DFT results

We ran DFT-LDA on the (100) surface of Ba2SnBi2 in P4/mbm (8.4 Å film) and found that its calculated energy gap is 0.00 eV.
When the (100) surface of IrRuSrSi$_{2}$ in I$\bar{4}$m2, #119 (slab thickness = 8.3 Å) is calculated with MVS, the calculated energy gap is 0.00 eV.
When PbTi3O7 in P21/m is calculated with GGA-PBEsol, the calculated energy gap is 1.94 eV.
We ran HSE on the (100) surface of NiPt$_{4}$Co$_{3}$ in I4/mmm, #139 (slab thickness = 7.5 Å) and found that its calculated energy gap is 0.00 eV.
We ran rev-vdW-DF2 on HgVO3 in P-1 and found that its calculated energy gap is 1.88 eV.
When Ca$_{6}$LiNa$_{2}$N$_{3}$Te$_{3}$ in C2/m, #12 is calculated with HSE, the calculated energy gap is 1.16 eV.
We ran r²SCAN on the (110) surface of BaSiF6 in Fm-3m (15.1 Å film) and found that its calculated energy gap is 6.00 eV.
When RuRh2Pt in I4/mmm is calculated with DFT-LDA, the calculated energy gap is 0.00 eV.
We ran HSEsol+SOC on VNiGe in P21/m and found that its calculated energy gap is 0.00 eV.
When ScCoP in Pnma is calculated with HISS, the calculated energy gap is 0.00 eV.
When Co$_{2}$Sb$_{3}$ in R$\bar{3}$c, #167 is calculated with HSE, the calculated energy gap is 0.00 eV.
When the (101) surface of SnMg$_{4}$Sb in P4/mmm, #123 (slab thickness = 15.7 Å) is calculated with GGA-PBEsol, the calculated energy gap is 0.00 eV.